Simulation summary

Crystal & Symmetry & System & Theory & Remark & Result \\
\hline
khatyrkite (Al$_{2}$Cu) & - & Mn$_{\mathrm{Cu}}$ defect, 25% Mn & v2-sregTM & - & density of states N(E) averaged over approximately E$_{F}$ ± 0.4 eV 0.449 states/eV per atom; spin polarization ratio near the Fermi energy -12.32 %; total spin moment per cell 2.161 Bohr magnetons; largest local spin magnetic moment μ$_{spin}$ 2.164 Bohr magnetons \\
Sc2Pt4AlGe & Amm2 & Ni substituting for Pt (next to 1 Al, 2 Ge, 4 Pt and 4 Sc), 1 in 12 & SOGGA & - & density of states N(E) averaged over approximately E$_{F}$ ± 0.4 eV 0.326 states/eV per atom \\
SrMg2In9 & P4/mmm & neutral Sr-on-Mg antisite, 24-atom cell & r2SCAN & - & density of states N(E) averaged over approximately E$_{F}$ ± 0.4 eV 0.414 states/eV per atom \\
Hf-Nb-Mo compound HfNb$_{2}$Mo & F$\bar{4}$3m & Ta$_{\mathrm{Hf}}$ defect, 1 in 8 & HSE06 & - & density of states N(E) averaged over approximately E$_{F}$ ± 0.4 eV 1.128 states/eV per atom \\
Fe-Pd-Ni compound Fe$_{4}$PdNi$_{5}$ & Pmmm & - & LDA & - & density of states N(E) averaged over approximately E$_{F}$ ± 0.4 eV 1.044 states/eV per atom; spin polarization ratio near the Fermi energy -26.09 %; largest local spin magnetic moment μ$_{spin}$ 2.587 Bohr magnetons \\
scandium palladium silicide (Sc$_{6}$PdSi$_{2}$) & P31m & Bi$_{\mathrm{Si}}$ defect, 1 in 6 & HSE03 & doubtful: the cells may differ in a second way, such as a distortion that only some of them made, so their differences needn't come from the stated change & density of states N(E) averaged over approximately E$_{F}$ ± 0.4 eV 0.889 states/eV per atom \\
cadmium lanthanum germanide (Cd$_{3}$La$_{4}$Ge) & P4/mmm & - & SG4 & - & density of states N(E) averaged over approximately E$_{F}$ ± 0.4 eV 0.978 states/eV per atom \\
tin germanide (SnGe$_{3}$) & P3m1 & neutral Sn$_{\mathrm{Ge}}$ defect (site 5 of 6), 32-atom cell & LDA & - & density of states N(E) averaged over approximately E$_{F}$ ± 0.4 eV 0.148 states/eV per atom \\